First-principles data

* substitutional La on the Hf site with a paired O vacancy at the 180° domain boundary on the (010) plane in polar Pca2₁ HfO₂, X2^- mode changes sign across the DW, polar layers unshifted (locally Pbca), q = +1, pair at (0, 0, 0) and (-0.25, -0.25, 0.25) in the nonpolar reference cell, O_3c site, 1 pair/53 Å² of DW: LDA on r2SCAN+rVV10 geometries (remark: not checked against measurements; uncorrected for its images' field, which can attract the wall) E_bind (defect–wall, positive when attractive) -0.012 eV, magnitude of ΔE between the domains on either side of the wall 0.000 eV
* Al in place of Hf paired with a vacancy of O at the 180° domain wall on (010) in polar orthorhombic (Pca21) Hf0.5Zr0.5O2, with the tetragonal pattern kept and the polar layers in register, cations ordered in planes that alternate along c, charge +1, defect at (0, 0, 0) and (0.25, -0.25, -0.25) of the non-polar parent's cell, 3-fold O site, one defect per 53 Å² of wall: r2SCAN on r2SCAN+rVV10 geometries (remark: not checked against measurements; the wall slides freely from some places; the wall is held partway through a step, so it depends on the defects' spacing; uncorrected for its images' field, which can attract the wall) E_bind (defect–wall, positive when attractive) 0.316 eV
* La on the Hf sublattice at the 180° domain boundary on (010) in polar orthorhombic Hf₀.₅Zr₀.₅O₂ (Pca2_1, No. 29), with the tetragonal pattern kept and the polar layers in register, cations ordered in planes that alternate along c, at -2% biaxial strain across the polar axis, charge -1, defect at (0, 0, 0) of the non-polar parent's cell, one defect per 53 Å² of wall: r2SCAN on r2SCAN+rVV10 geometries (remark: not checked against measurements; the periodic cell distorts the wall's potential step; a lower state, in which the wall leaves or distant rows reverse, isn't counted; uncorrected for its images' field, which can attract the wall) E_bind (defect–wall, positive when attractive) 0.413 eV
* O substituting for N at the 180° domain wall on (213̄0) in wurtzite AlN, array of kinks spaced 2.5 cells apart on an IDB*, wall moves as the kinks move, defect of charge +1, wall area 123 Å²/defect: LDA on r2SCAN+rVV10 geometries (remark: not checked against measurements; uncorrected for its images' field, which can attract the wall) E_bind (defect–wall, positive when attractive) 0.140 eV, magnitude of ΔE between the domains on either side of the wall 0.000 eV
* Fe in place of Ti paired with a vacancy of O at the 180° domain wall on (100) in tetragonal PbTiO3, with a and b clamped to SrTiO3, charge +1, defect at (0.5, 0.5, 0.5) and (0.5, 0.5, 0) of the non-polar parent's cell, one defect per 65 Å² of wall: PBEsol on r2SCAN+rVV10 geometries (remark: not checked against measurements; the defect partly reverses its neighbours; uncorrected for its images' field, which can attract the wall) E_bind (defect–wall, positive when attractive) 0.161 eV, magnitude of ΔE between the domains on either side of the wall 0.099 eV
* O_N–V_Ga complex at the 180° domain wall parallel to (101̄0) in wz-GaN, zigzag inversion domain boundary IDB*, charge state -2, defect at fractional coordinates (0.333, 0.667, 0) and (0.333, 0.667, -0.5) of the non-polar parent cell, one defect per 99 Å² of wall: HSE06 on r2SCAN+rVV10 geometries (remark: not checked against measurements; the defect partly reverses its neighbours; uncorrected for its images' field, which can attract the wall) E_bind (defect–wall, positive when attractive) 0.165 eV, magnitude of ΔE between the domains on either side of the wall 0.986 eV
* vacant Al site at the (112̄0)-oriented 180° domain wall in w-AlN, inversion domain boundary of armchair type, q = -3, areal defect density 1/(107 Å²): r2SCAN on r2SCAN+rVV10 geometries (remark: not checked against measurements; uncorrected for its images' field, which can attract the wall) E_bind (defect–wall, positive when attractive) 0.387 eV, magnitude of ΔE between the domains on either side of the wall 0.000 eV
* Gd on the Hf sublattice at the 180° domain boundary on (100) in polar orthorhombic Hf₀.₅Zr₀.₅O₂ (Pca2_1, No. 29), tetragonal distortion pattern retained, polar layers in registry, alternating (001) cation planes, q = -1, defect at fractional coordinates (0, 0, 0) of the nonpolar parent, 51 Å² of wall per defect: PBEsol on r2SCAN+rVV10 geometries (remark: not checked against measurements; the two domains differ here, though by symmetry they shouldn't; the fixed cell favours places midway through a step; uncorrected for its images' field, which can attract the wall) E_bind (defect–wall, positive when attractive) -0.010 eV
* C on the Hf sublattice at the 180° domain boundary on (010) in polar orthorhombic Hf₀.₅Zr₀.₅O₂ (Pca2_1, No. 29), Pbca-type DW (tetragonal-mode reversal, no polar-layer shift), alternating (001) cation planes, charge state 0, defect site (0, 0, 0) of the nonpolar parent, 53 Å² of DW per defect: LDA on r2SCAN+rVV10 geometries (remark: not checked against measurements; the two domains differ here, though by symmetry they shouldn't) E_bind (defect–wall, positive when attractive) -0.004 eV, magnitude of ΔE between the domains on either side of the wall 0.401 eV
* missing O atom at the (100) 180° domain wall of ferroelectric orthorhombic Hf₀.₅Zr₀.₅O₂ (space group Pca2₁), charge state +2, 4-fold O site, defect position (0.25, 0.25, 0.25) in the cell of the nonpolar parent phase, alternating cation layers along c, tetragonal pattern and polar-layer registry preserved, 1 defect/51 Å² of wall: LDA on r2SCAN+rVV10 geometries (remark: not checked against measurements; the periodic cell distorts the wall's potential step; the wall slides freely from some places; the fixed cell favours places midway through a step; uncorrected for its images' field, which can attract the wall) E_bind (defect–wall, positive when attractive) 0.490 eV
* head-to-tail 90° (101) domain wall in tetragonal PbTiO₃ containing a substitutional Zr_Ti defect, q = 0, defect at (x, y, z) = (0.5, 0.5, 0.5) in the nonpolar parent cell, 1 defect/89 Å² of DW: LDA on r2SCAN+rVV10 geometries (remark: not checked against measurements) E_bind (defect–wall, positive when attractive) 0.138 eV, magnitude of ΔE between the domains on either side of the wall 0.007 eV
* In in place of Ga at the 180° domain wall on (10-10) in wurtzite GaN, the zigzag inversion boundary IDB*, charge 0, one defect per 99 Å² of wall: r2SCAN on r2SCAN+rVV10 geometries (remark: not checked against measurements) E_bind (defect–wall, positive when attractive) 0.008 eV, magnitude of ΔE between the domains on either side of the wall 0.000 eV